Simulation summary

amorphous HfO2 with 6.7 OH per nm², reaction Ru(tmm)(CO)3 → Ru(tmm)(CO)2* + CO (Ru(tmm)(CO)3 = tricarbonyl(trimethylenemethane)ruthenium) at a full inhibitor layer of 3-hexyne (bound by hexyne + H* → C6H11*; 2.5 per nm²), less one molecule per cell,, 1.19 nm² cell, gas at 10 Pa by transition-state theory on optB88-vdW//r2SCAN+rVV10 (remark: not checked against measurements; one patch of a glass that a learned potential made; with estimated vibrations) -> log₁₀ of the net reaction rate per surface site (s⁻¹) at 150 °C, side reactions ignored -13.1, log₁₀ of the net reaction rate per surface site (s⁻¹) at 250 °C, side reactions ignored -10.7, log₁₀ of the net reaction rate per surface site (s⁻¹) at 350 °C, side reactions ignored -9.0
amorphous Al2O3 with 7.2 OH/nm², reaction O-H* + Ru(tmm)(CO)3 → O-Ru(CO)3(tmm·H)* (Ru(tmm)(CO)3 = tricarbonyl(trimethylenemethane)ruthenium) at a full inhibitor layer of ethanol (bound by EtOH + OH* → C2H5O* + H2O; 5.4 per nm²), less one molecule per cell,, 1.11 nm² cell, gas at 10 Pa by transition-state theory on r2SCAN+rVV10 (remark: not checked against measurements; one patch of a glass that a learned potential made; the product can fall back, so it assumes a further step that takes 1 s; the slab has a lower form; with estimated vibrations) -> log₁₀ of the net reaction rate per surface site (s⁻¹) at 150 °C, side reactions ignored -34.8, log₁₀ of the net reaction rate per surface site (s⁻¹) at 250 °C, side reactions ignored -30.9, log₁₀ of the net reaction rate per surface site (s⁻¹) at 350 °C, side reactions ignored -28.2
amorphous SiO2 with 4.1 OH/nm², reaction O-H* + MoOCl4 → O-MoOCl3* + HCl at a full inhibitor layer of butylphosphonic acid (bound by BuPO3H2 + OH* → PC4H10O3* + H2O; 3.4 per nm²), less one molecule per cell,, 1.45 nm² cell, gas at 10 Pa by transition-state theory on r2SCAN+rVV10 (remark: not checked against measurements; one patch of a glass that a learned potential made; the slab has a lower form; with estimated vibrations) -> log₁₀ of the net reaction rate per surface site (s⁻¹) at 250 °C, side reactions ignored -8.1, log₁₀ of the net reaction rate per surface site (s⁻¹) at 400 °C, side reactions ignored -6.5, log₁₀ of the net reaction rate per surface site (s⁻¹) at 550 °C, side reactions ignored -5.5
hydroxylated m-ZrO2(-111) with 4.5 × 10¹⁴ bridging OH/cm², reaction O-H* + Ru(PhEt)(Et-chd) → O-Ru(Et-chd)(PhEt·H)* (Ru(PhEt)(Et-chd) = (1-ethyl-1,4-cyclohexadiene)(ethylbenzene)ruthenium), 1.33 nm² cell, gas at 10 Pa by transition-state theory on optB88-vdW//r2SCAN+rVV10 (remark: r2SCAN+rVV10 missed its lab check on sticking probabilities; a higher saddle may lie on the way; a lower path may exist; the product can fall back, so it assumes a further step that takes 1 s; with estimated vibrations) -> log₁₀ of the net reaction rate per surface site (s⁻¹) at 150 °C, side reactions ignored -14.9, log₁₀ of the net reaction rate per surface site (s⁻¹) at 250 °C, side reactions ignored -15.0, log₁₀ of the net reaction rate per surface site (s⁻¹) at 350 °C, side reactions ignored -15.1, log₁₀ of the net reaction rate per surface site (s⁻¹) at 450 °C, side reactions ignored -15.1
bare W(110), reaction [C5H13O2Si]* + Ru(tmm)(CO)3 → [C5H13O2Si]Ru(tmm)(CO)2* + CO (Ru(tmm)(CO)3 = tricarbonyl(trimethylenemethane)ruthenium) at a full inhibitor layer of trimethoxy(propyl)silane (bound by Si(nPr)(OMe)3 → SiC5H13O2* + CH2O* + ½ H2; 2.0 per nm²), 1.48 nm² cell, gas at 10 Pa by transition-state theory on optB88-vdW//r2SCAN+rVV10 (remark: not checked against measurements; an unconfirmed saddle; the separated products may be too high; with estimated vibrations) -> log₁₀ of the net reaction rate per surface site (s⁻¹) at 150 °C, side reactions ignored -15.5, log₁₀ of the net reaction rate per surface site (s⁻¹) at 250 °C, side reactions ignored -12.5, log₁₀ of the net reaction rate per surface site (s⁻¹) at 350 °C, side reactions ignored -10.4
Cu2O(100) with 5.6 bridging OH per nm² (a model of copper's native oxide), reaction O-H* + HfCl4 → O-HfCl3* + HCl at a full inhibitor layer of acetylacetone (enol) (bound by Hacac + OH* → C5H7O2* + H2O; 2.8 per nm²), 1.43 nm² cell, gas at 10 Pa by transition-state theory on optB88-vdW//r2SCAN+rVV10 (remark: not checked against measurements; with estimated vibrations) -> log₁₀ of the net reaction rate per surface site (s⁻¹) at 150 °C, side reactions ignored -8.1, log₁₀ of the net reaction rate per surface site (s⁻¹) at 250 °C, side reactions ignored -6.7, log₁₀ of the net reaction rate per surface site (s⁻¹) at 350 °C, side reactions ignored -5.7
clean Cu(111), reaction Hf(NMe2)4 → C8H23HfN4* + H* (by C-H scission; Hf(NMe2)4 = tetrakis(dimethylamido)hafnium) at a full inhibitor layer of butylamine (bound by BuNH2 → C4H10N* + ½ H2; 6.1 per nm²), less one molecule per cell,, 1.48 nm² cell, gas at 10 Pa by transition-state theory on r2SCAN+rVV10 (remark: not checked against measurements; a product has no bond to the surface, and might desorb; assumes that the H is carried off; with estimated vibrations) -> log₁₀ of the net reaction rate per surface site (s⁻¹) at 150 °C, side reactions ignored -29.6, log₁₀ of the net reaction rate per surface site (s⁻¹) at 250 °C, side reactions ignored -25.0, log₁₀ of the net reaction rate per surface site (s⁻¹) at 350 °C, side reactions ignored -21.8
amorphous TiO2 with 4.1 OH/nm², reaction [C6H6N]* + MoCl5 → Cl* + [C6H6N]MoCl4 at a full inhibitor layer of aniline (bound by aniline + OH* → C6H6N* + H2O; 2.7 per nm²), 1.46 nm² cell, gas at 10 Pa by transition-state theory on optB88-vdW//r2SCAN+rVV10 (remark: not checked against measurements; from a constrained structure, not a true saddle; in the adsorbed product the ligand only bridges to the surface; its electronic state is in doubt; one patch of a glass that a learned potential made; the products lie above the transition state; with estimated vibrations) -> log₁₀ of the net reaction rate per surface site (s⁻¹) at 250 °C, side reactions ignored 4.1, log₁₀ of the net reaction rate per surface site (s⁻¹) at 400 °C, side reactions ignored 4.1, log₁₀ of the net reaction rate per surface site (s⁻¹) at 550 °C, side reactions ignored 4.0
bare Mo(110), reaction HBpin → B(pin)* + H* (HBpin = pinacolborane), 1.12 nm² cell, gas at 10 Pa by transition-state theory on optB88-vdW//r2SCAN+rVV10 (remark: r2SCAN+rVV10 missed its lab check on sticking probabilities; assumes that the H is carried off) -> log₁₀ of the net reaction rate per surface site (s⁻¹) at 150 °C, side reactions ignored 4.4, log₁₀ of the net reaction rate per surface site (s⁻¹) at 250 °C, side reactions ignored 4.3, log₁₀ of the net reaction rate per surface site (s⁻¹) at 350 °C, side reactions ignored 4.3, log₁₀ of the net reaction rate per surface site (s⁻¹) at 450 °C, side reactions ignored 4.2
amorphous Si3N4 with 4.3 NH2 and 4.3 NH per nm², reaction N-H* + MoCl5 → N-MoCl4* + HCl at a full inhibitor layer of 1,2-ethanedithiol (bound by ethanedithiol + NH2* → C2H5S2* + NH3; 3.4 per nm²), 1.16 nm² cell, gas at 10 Pa by transition-state theory on optB88-vdW//r2SCAN+rVV10 (remark: not checked against measurements; its edge-sharing tetrahedra may be unusually reactive; one patch of a glass that a learned potential made; the reference layer relaxed to a lower form; the slab has a lower form; with estimated vibrations) -> log₁₀ of the net reaction rate per surface site (s⁻¹) at 250 °C, side reactions ignored -12.6, log₁₀ of the net reaction rate per surface site (s⁻¹) at 400 °C, side reactions ignored -10.2, log₁₀ of the net reaction rate per surface site (s⁻¹) at 550 °C, side reactions ignored -8.7
bare Ru(0001), reaction HfI4 → HfI3* + I* at a full inhibitor layer of pyridine (bound by pyridine → pyridine*; 2.5 per nm²), less one molecule per cell,, 1.57 nm² cell, gas at 10 Pa by transition-state theory on r2SCAN+rVV10 (remark: not checked against measurements; other bonds change too; the inhibitors move aside, over an unknown barrier; the product can fall back, so it assumes a further step that takes 1 s; with estimated vibrations) -> log₁₀ of the net reaction rate per surface site (s⁻¹) at 150 °C, side reactions ignored -0.7, log₁₀ of the net reaction rate per surface site (s⁻¹) at 250 °C, side reactions ignored -0.4, log₁₀ of the net reaction rate per surface site (s⁻¹) at 350 °C, side reactions ignored -0.3
bare (100) face of TiN, reaction [C5H4N]* + Mo(PhEt)2 → [C5H4N]Mo(PhEt)* + PhEt (Mo(PhEt)2 = bis(ethylbenzene)molybdenum) at a full inhibitor layer of pyridine (bound by pyridine → C5H4N* + ½ H2; 4.5 per nm²), less one molecule per cell,, 1.78 nm² cell, gas at 10 Pa by transition-state theory on optB88-vdW//r2SCAN+rVV10 (remark: not checked against measurements; a spectator ligand has slipped on or left its metal; a structure isn't fully relaxed; from a constrained structure, not a true saddle; with estimated vibrations) -> log₁₀ of the net reaction rate per surface site (s⁻¹) at 150 °C, side reactions ignored -21.2, log₁₀ of the net reaction rate per surface site (s⁻¹) at 250 °C, side reactions ignored -17.5, log₁₀ of the net reaction rate per surface site (s⁻¹) at 350 °C, side reactions ignored -15.0
amorphous Ta2O5 with 4.7 OH/nm², reaction O-[C3H9Si]* + Hf(NMe2)4 → O-Hf(NMe2)3* + [C3H9Si]NMe2 (Hf(NMe2)4 = tetrakis(dimethylamido)hafnium) at a full inhibitor layer of (dimethylamino)trimethylsilane (bound by SiMe3(NMe2) + H* → SiC3H9* + C2H7N; 3.9 per nm²), 1.27 nm² cell, gas at 10 Pa by transition-state theory on ωB97M-V//r2SCAN+rVV10 (remark: not checked against measurements; from a constrained structure, not a true saddle; one patch of a glass that a learned potential made; the final products' energy is unknown; the slab has a lower form; with estimated vibrations) -> log₁₀ of the net reaction rate per surface site (s⁻¹) at 150 °C, side reactions ignored -35.3, log₁₀ of the net reaction rate per surface site (s⁻¹) at 250 °C, side reactions ignored -29.9, log₁₀ of the net reaction rate per surface site (s⁻¹) at 350 °C, side reactions ignored -26.2